First-principles data

- (101)-oriented α-cristobalite SiO2 capped with 4.9 Cl atoms per nm² of surface, reaction Cl* + MoOCl4 → MoOCl5* (bound by one of its O in the place of that Cl), 1.63 nm² cell: HSE06-D3(BJ)//r2SCAN+rVV10 (remark: not checked against measurements) ΔE, separated reactants → adsorbed products -0.11 eV
- pristine (100) surface of TiN, reaction MoO2Cl2 → MoO2Cl* + Cl* at a full inhibitor layer of 1,2-ethanedithiol (bound by ethanedithiol → C2H5S2* + ½ H2; 3.4 per nm²), 1.78 nm² cell: optB88-vdW//r2SCAN+rVV10 (remark: not checked against measurements; the inhibitors move aside, over an unknown barrier; the reference layer relaxed to a lower form) ΔE, separated reactants → adsorbed products -1.14 eV